We ran r2SCAN meta-GGA on the 11 non-hydroxyl O atoms (those within 4 Å of the defect) at interstitial H (charge +1; as a hydroxyl; nearest metals Zn at 2.4 Å, Zn at 2.4 Å, Zn at 2.4 Å, Ga at 2.4 Å and In at 2.7 Å) in reduced-density amorphous InGaZnO4 (ρ = 5.53 g cm⁻³) (remark: not checked against measurements; a learned potential made the glass; without the cell's charged background, about 0.2 eV higher per unit of positive charge) and found that its mean initial-state O 1s binding-energy shift (relative to the same atoms without the defect) is 0.11 eV.